Calculated properties

Formula	Symmetry	Case	Functional	Result	measured
hexagonal diamond Si	-	-	DFT (r2SCAN)	cell length a 3.829 Å; c 6.337 Å; calculated density 2.318 g/cc; average nearest-neighbor distance 2.351 Å; mean Si–neighbor distance (4 nearest neighbors) 2.355 Å	a = 3.8, c = 6.28 Å (Si(IV), hexagonal hP4, 293 K, metastable phase); Si (Fd-3m): density 2329 kg/m³ (293 K)
Ag4Zn2Sn2S2Te5I	P1	middle pair	DFT (r2SCAN)	cell length a 8.686 Å; b lattice parameter 11.62 Å; c 11.66 Å; minimum I–I separation 3.927 Å	-